* Pb3TiO6 in Cc: r2SCAN+rVV10 ΔHf -1.80 eV per atom
* Mg4Co2Rh5P6 in I4/mmm: r2SCAN ΔHf -0.76 eV per atom
* ordered Co3Ge0.4Si0.6 in Immm: r2SCAN ΔHf -0.15 eV per atom
* YThSi2 in P21/m: r2SCAN ΔHf -0.79 eV per atom
* CsAl3Sb2Te2 in I-4m2: r2SCAN+rVV10 ΔHf -0.58 eV per atom
* KZr2AsN2 in P-3m1: r2SCAN ΔHf -1.26 eV per atom
* Cs3SiF7 in P4/mbm: r2SCAN ΔHf -3.33 eV per atom
* BaPbSe2 in C2/c: HSEsol ΔHf -1.44 eV per atom
* SrHg3Ru4O12 in C2/m: r2SCAN ΔHf -1.13 eV per atom
* Ac2AlVO6 in I4/mmm: HSE06 ΔHf -3.32 eV per atom
* ordered Mg0.5Zn0.5S in P3m1: HSE06 ΔHf -1.19 eV per atom
* W3TeSe5 in Cmc21: r2SCAN+rVV10 ΔHf -0.51 eV per atom
* Ir3GeSi2 in Pnma: r2SCAN ΔHf -0.61 eV per atom
* TaNbSnC in P-3m1: r2SCAN ΔHf -0.41 eV per atom
* AcCuSb2 in I4/mmm: r2SCAN+rVV10 ΔHf -0.80 eV per atom
* LiZnGe3N5 in P21: r2SCAN ΔHf -0.36 eV per atom